Calculated properties

Formula  Case  Theory  Remark  Result
elementary step H2O2* → OOH* + H* on O-covered Mo(110) with 10.7 preadsorbed O atoms per nm²  in-plane cell area 1.12 nm²  harmonic transition-state theory on rev-vdW-DF2  this method missed its lab check on clean surfaces' barriers; an adsorbed state may be short-lived; the layer has a lower arrangement that the search missed; only an estimate, as no saddle converged  decadic logarithm of the forward rate coefficient in s⁻¹ at 200 °C 4.8; decadic logarithm of the forward rate coefficient in s⁻¹ at 300 °C 6.1; decadic logarithm of the forward rate coefficient in s⁻¹ at 400 °C 7.0
the reaction Hf(CH3)2Cp2* → Hf(CH3)2(Cp)* + (Cp)* on Hf/N-terminated HfN(100)  -  harmonic transition-state theory on optB88-vdW//rev-vdW-DF2  the same calculation in rev-vdW-DF2 missed its lab check on barriers; an adsorbed state has a lower form, perhaps behind a barrier; the saddle is mainly another motion than the bond's breaking  decadic logarithm of the forward rate coefficient in s⁻¹ at 200 °C 3.2; decadic logarithm of the forward rate coefficient in s⁻¹ at 300 °C 4.8; decadic logarithm of the forward rate coefficient in s⁻¹ at 400 °C 5.9
the reaction SiCl3N(C(CH3)(NCH(CH3)2))(CH(CH3)2)* → iPr-amd* + SiCl3* on Ni/Si-terminated NiSi(010) (axes b < a < c)  iPr-amd: N,N'-diisopropylacetamidinate  harmonic transition-state theory on r2SCAN+rVV10//rev-vdW-DF2  the same calculation in rev-vdW-DF2 missed its lab check on barriers; a lower, chelated state may have been missed; the path may rise further; only an estimate, as no saddle converged  decadic logarithm of the forward rate coefficient in s⁻¹ at 200 °C 1.6; decadic logarithm of the forward rate coefficient in s⁻¹ at 300 °C 3.5; decadic logarithm of the forward rate coefficient in s⁻¹ at 400 °C 4.8
reaction HCOOH* → HCO* + OH* on Ru(0001) precovered with 1.3 cod per nm²  1.59 nm² cell, cod: 1,5-cyclooctadiene  harmonic transition-state theory on optB88-vdW//rev-vdW-DF2  the same calculation in rev-vdW-DF2 missed its lab check on clean surfaces' barriers  decadic logarithm of the forward rate coefficient in s⁻¹ at 200 °C 10.1; decadic logarithm of the forward rate coefficient in s⁻¹ at 300 °C 10.4; decadic logarithm of the forward rate coefficient in s⁻¹ at 400 °C 10.7; log10 of the backward rate constant in site⁻¹ s⁻¹ at 300 °C and unit coverages 6.0
the reaction SiH2I2* → SiHI2* + H* on Si-terminated CoSi2(111) precovered with 0.7 iPr-dad per nm²  1.49 nm² cell, iPr-dad: 1,4-diisopropyl-1,4-diazabutadiene  harmonic transition-state theory on optB88-vdW//rev-vdW-DF2  the same calculation in rev-vdW-DF2 missed its lab check on clean surfaces' barriers; the saddle is mainly another motion than the bond's breaking  decadic logarithm of the forward rate coefficient in s⁻¹ at 200 °C 8.1; decadic logarithm of the forward rate coefficient in s⁻¹ at 300 °C 8.8; decadic logarithm of the forward rate coefficient in s⁻¹ at 400 °C 9.3; log10 of the backward rate constant in site⁻¹ s⁻¹ at 300 °C and unit coverages -0.8; log10 of the reactive sticking coefficient at 300 °C, neglecting site blocking by the layer -1.3
the reaction CHCHCCHCHCHCC* → CHCCHCHCHCC* + CH* on Rh(100)  -  harmonic transition-state theory on rev-vdW-DF2  this method missed its lab check on barriers  decadic logarithm of the forward rate coefficient in s⁻¹ at 200 °C 2.0; decadic logarithm of the forward rate coefficient in s⁻¹ at 300 °C 4.1; decadic logarithm of the forward rate coefficient in s⁻¹ at 400 °C 5.5; log10 of the backward rate constant in site⁻¹ s⁻¹ at 300 °C and unit coverages -1.8
reaction Zr(cyclo[CCHCHCHCH])(CH3)2(Cp)* → Zr(CH3)2(Cp)* + cyclo[CCHCHCHCH]* on Al-terminated D023-ZrAl3(110)  -  harmonic transition-state theory on RPBE//rev-vdW-DF2  no saddle was found on the path  decadic logarithm of the forward rate coefficient in s⁻¹ at 200 °C 7.1; decadic logarithm of the forward rate coefficient in s⁻¹ at 300 °C 8.2; decadic logarithm of the forward rate coefficient in s⁻¹ at 400 °C 8.9; log10 of the backward rate constant in site⁻¹ s⁻¹ at 300 °C and unit coverages 8.8
the reaction SiBr3N(CH3)2* → N(CH3)2* + SiBr3* on Mo/Si-terminated tetragonal MoSi2(110)  -  harmonic transition-state theory on optB88-vdW//rev-vdW-DF2  the same calculation in rev-vdW-DF2 missed its lab check on barriers; an adsorbate has partly split; only an estimate, as no saddle converged  decadic logarithm of the forward rate coefficient in s⁻¹ at 200 °C 2.9; decadic logarithm of the forward rate coefficient in s⁻¹ at 300 °C 4.7; decadic logarithm of the forward rate coefficient in s⁻¹ at 400 °C 5.9
reaction AlI3* → AlI2* + I* on Al-terminated γ-TiAl(110) precovered with 8.8 Cl per nm²  in-plane cell area 1.37 nm²  harmonic transition-state theory on r2SCAN+rVV10//rev-vdW-DF2  the same calculation in rev-vdW-DF2 missed its lab check on clean surfaces' barriers; the surface itself rearranges; the layer rearranges into a higher form than its reference, and a lower one may exist; the layer has a lower arrangement that the search missed; the search may have missed a lower arrangement of the layer; may include a further rebuilding of the surface; the layer is metastable; the slab's lower magnetic state isn't used; may be too fast, as any rise to the separated fragments isn't counted  decadic logarithm of the forward rate coefficient in s⁻¹ at 200 °C 5.5; decadic logarithm of the forward rate coefficient in s⁻¹ at 300 °C 6.8; decadic logarithm of the forward rate coefficient in s⁻¹ at 400 °C 7.6
the reaction CH3C(CH3)NCHCH* → CH3CCH3* + CHCHN* on Al-terminated NiAl(100)  -  harmonic transition-state theory on RPBE//rev-vdW-DF2  -  decadic logarithm of the forward rate coefficient in s⁻¹ at 200 °C 3.1; decadic logarithm of the forward rate coefficient in s⁻¹ at 300 °C 4.9; decadic logarithm of the forward rate coefficient in s⁻¹ at 400 °C 6.1; log10 of the backward rate constant in site⁻¹ s⁻¹ at 300 °C and unit coverages -1.0
dissociation of adsorbed MoNBr2 into adsorbed MoBr2 and N on Mo/N-terminated β-Mo2N(001)  -  harmonic transition-state theory on RPBE//rev-vdW-DF2  a lower path, on which other bonds change too, may exist; a much lower path may exist  decadic logarithm of the forward rate coefficient in s⁻¹ at 200 °C -3.3; decadic logarithm of the forward rate coefficient in s⁻¹ at 300 °C -0.4; decadic logarithm of the forward rate coefficient in s⁻¹ at 400 °C 1.6; log10 of the backward rate constant in site⁻¹ s⁻¹ at 300 °C and unit coverages 0.2
the reaction HCOOH* → COOH* + H* on Ir(111) precovered with 1.9 (Cp) per nm²  1.61 nm² cell  harmonic transition-state theory on r2SCAN+rVV10//rev-vdW-DF2  the same calculation in rev-vdW-DF2 missed its lab check on clean surfaces' barriers; the layer has a lower arrangement that the search missed  decadic logarithm of the forward rate coefficient in s⁻¹ at 200 °C 8.2; decadic logarithm of the forward rate coefficient in s⁻¹ at 300 °C 9.0; decadic logarithm of the forward rate coefficient in s⁻¹ at 400 °C 9.5; log10 of the backward rate constant in site⁻¹ s⁻¹ at 300 °C and unit coverages 0.2
reaction Al(iPr-amd)I2* → AlI2* + iPr-amd* on Al/Cu-terminated θ-CuAl2(101)  iPr-amd: N,N'-diisopropylacetamidinate  harmonic transition-state theory on rev-vdW-DF2  this method missed its lab check on barriers  decadic logarithm of the forward rate coefficient in s⁻¹ at 200 °C 9.7; decadic logarithm of the forward rate coefficient in s⁻¹ at 300 °C 10.3; decadic logarithm of the forward rate coefficient in s⁻¹ at 400 °C 10.7; log10 of the backward rate constant in site⁻¹ s⁻¹ at 300 °C and unit coverages 10.0; log10 of the reactive sticking probability at 300 °C 0.0
surface reaction CH3CHOH_ads → CH3COH_ads + H_ads on single-crystal Pt(111)  -  harmonic transition-state theory on r2SCAN+rVV10//rev-vdW-DF2  the same calculation in rev-vdW-DF2 missed its lab check on barriers  decadic logarithm of the forward rate coefficient in s⁻¹ at 200 °C 9.7; decadic logarithm of the forward rate coefficient in s⁻¹ at 300 °C 10.2; decadic logarithm of the forward rate coefficient in s⁻¹ at 400 °C 10.6; log10 of the backward rate constant in site⁻¹ s⁻¹ at 300 °C and unit coverages 3.8
reaction Sc(MeCp)3* → Sc(cyclo[C(CH2)CHCHCHCH])(MeCp)2* + H* on Sc/Si-terminated ScSi(010) (axes c < a < b)  -  harmonic transition-state theory on rev-vdW-DF2  this method missed its lab check on barriers; an adsorbed state has a lower form, perhaps behind a barrier  decadic logarithm of the forward rate coefficient in s⁻¹ at 200 °C 5.0; decadic logarithm of the forward rate coefficient in s⁻¹ at 300 °C 6.3; decadic logarithm of the forward rate coefficient in s⁻¹ at 400 °C 7.3
breakdown of CH2C(N)NC already adsorbed on Al/Ru-terminated RuAl(110) into CH2CN* and CN*  -  harmonic transition-state theory on optB88-vdW//rev-vdW-DF2  the same calculation in rev-vdW-DF2 missed its lab check on barriers  decadic logarithm of the forward rate coefficient in s⁻¹ at 200 °C 5.6; decadic logarithm of the forward rate coefficient in s⁻¹ at 300 °C 7.2; decadic logarithm of the forward rate coefficient in s⁻¹ at 400 °C 8.3; log10 of the backward rate constant in site⁻¹ s⁻¹ at 300 °C and unit coverages 5.9
the reaction AlH2* + CuI* → AlH2I* + Cu* on Al/Cu-terminated η2-CuAl(001) (axes b < c < a)  -  harmonic transition-state theory on RPBE//rev-vdW-DF2  the saddle is only one stage's, and another may be higher; DFT didn't follow the whole path  log10(k_f/s⁻¹) at 200 °C, per site at unit coverages 7.3; log10(k_f/s⁻¹) at 300 °C, per site at unit coverages 8.2; log10(k_f/s⁻¹) at 400 °C, per site at unit coverages 8.8; log10 of the backward rate constant in site⁻¹ s⁻¹ at 300 °C and unit coverages 10.7
the reaction Co(CH2CHCH2)(CO)3* → Co(CH2CHCH)(CO)3* + H* on Co/Si-terminated CoSi(100) precovered with 14.1 Si per nm²  1.56 nm² cell  harmonic transition-state theory on r2SCAN+rVV10//rev-vdW-DF2  the same calculation in rev-vdW-DF2 missed its lab check on clean surfaces' barriers; the surface itself rearranges; the slab's lower magnetic state isn't used  decadic logarithm of the forward rate coefficient in s⁻¹ at 200 °C 1.6; decadic logarithm of the forward rate coefficient in s⁻¹ at 300 °C 3.7; decadic logarithm of the forward rate coefficient in s⁻¹ at 400 °C 5.2; log10 of the reactive sticking probability at 300 °C -7.5
the reaction COOH* → CO* + OH* on Si/Ti-terminated C54-TiSi2(131) (axes a < b < c)  -  harmonic transition-state theory on r2SCAN+rVV10//rev-vdW-DF2  the same calculation in rev-vdW-DF2 missed its lab check on barriers  decadic logarithm of the forward rate coefficient in s⁻¹ at 200 °C 8.5; decadic logarithm of the forward rate coefficient in s⁻¹ at 300 °C 9.4; decadic logarithm of the forward rate coefficient in s⁻¹ at 400 °C 10.1; log10 of the backward rate constant in site⁻¹ s⁻¹ at 300 °C and unit coverages -3.4
the reaction Si3H8* → SiH3SiH2* + SiH3* on Si-terminated tetragonal WSi2(112) precovered with 4.8 CH3 per nm²  1.24 nm² cell  harmonic transition-state theory on RPBE//rev-vdW-DF2  the barrier may be too high, as the path starts above the reactants' lowest state; the layer rearranges into a higher form than its reference, and a lower one may exist; DFT didn't follow the whole path; the reactant is unbound in this method, so this means little  decadic logarithm of the forward rate coefficient in s⁻¹ at 200 °C -16.0; decadic logarithm of the forward rate coefficient in s⁻¹ at 300 °C -11.2; decadic logarithm of the forward rate coefficient in s⁻¹ at 400 °C -7.8